First-principles data

## Al(N(CH3)2)3 adsorbed on Al-terminated D023-ZrAl3(110)
RPBE//rev-vdW-DF2 results
remark: the same calculation in rev-vdW-DF2 missed its lab check
adsorption energy (negative if bound): -1.16 eV
formation energy (against Al(s), CH4(g), NH3(g) and H2(g)): 5.30 eV

## substitutional Re on the Ti site in amorphous Ti38B25N37, averaged over sites
RPBE on r²SCAN geometries results
remark: not checked against measurements; a learned potential made the glass
substitution energy (against bulk Re and bulk Ti): 2.80 eV

## zinc blende Si0.5Ge0.5, O(i)–V(Ge) complex, alloy with ordered site occupancy, spin-only moment 0 μ_B at charge state 0, 1 μ_B at charge state -1, higher-energy metastable configuration at charge state -1
r²SCAN results
mass-weighted displacement ΔQ between the charge states (0/-1): 2.50 amu^½ Å
largest displacement of an atom between the charge states (0/-1): 0.15 Å

## Si(001)/SiO2/Al2O3 stack, O atom (bonded to 2 Si at 1.63 to 1.66 Å with an angle of 133°; 3.6 Å from the defect's centre; 0.8 Å into the amorphous SiO2 from the Si/SiO2 interface at the channel's upper face) at a Si dangling bond (backed by three Si) (charge 0; spin moment 1 μB; 0.5 Å into the Si from the Si/SiO2 interface at the channel's upper face) in a stack
r²SCAN ΔSCF on HSE06 geometries results
remark: atoms' shifts narrowly missed their lab check; one small model of the interface; the mean of any spin-split line
core-level O 1s binding-energy shift (relative to the mean line inside the amorphous SiO2 on the channel's upper face without the defect): -1.09 eV

## 4H-carborundum, P(C)–Be(Si) complex, lowest-energy configuration for each charge state
r²SCAN results
remark: not checked against measurements
relaxation volume (charge -1, Fermi level at the valence band top): 9.4 Å³
relaxation volume (charge -1, Fermi level at the conduction band bottom): 9.0 Å³
slope of the formation energy with tensile biaxial strain in the (001) plane (charge -1, Fermi level at the valence band top): -205 meV/%
slope of the formation energy with tensile strain under uniaxial stress along [100] (charge -1, Fermi level at the valence band top, minimum over orientations): -88 meV/%
slope of the formation energy with tensile strain under uniaxial stress along [100] (charge -1, Fermi level at the valence band top, maximum over orientations): -79 meV/%

## tungsten silicide (I4/mmm), N at a vacancy trap on the Si sublattice, N with 1 Si and 4 W neighbors
PBEsol on rescaled r²SCAN geometries results
remark: not checked against measurements
binding energy of interstitial N to the vacancy (positive if they attract, without zero-point energy): 1.63 eV
binding energy of interstitial N to the vacancy (positive if they attract, with zero-point energy from r2SCAN): 1.66 eV

## a bilayer of GaSe-type GaInTe2 (Te-Ga-In-Te from the bottom) in AbbA BccB stacking, sites lettered from the bottom, anions in capitals
DFT-LDA results
remark: not checked against measurements
interlayer spacing between the facing atomic planes: 3.144 Å
electrostatic potential step (vacuum above minus below): -277.2 mV
interlayer shear mode of rigid layers: 14.7 cm-1
interlayer breathing mode of rigid layers: 22.5 cm-1

## amorphous indium-zinc oxide (1:3 In:Zn), O atom (bonded to 4 Zn at 1.91 to 2.02 Å), pristine structure from quench run 5
LAK on r²SCAN geometries results
remark: such values missed their lab check; a learned potential made the glass
quadrupole coupling C_Q of ¹⁷O: -1.65 MHz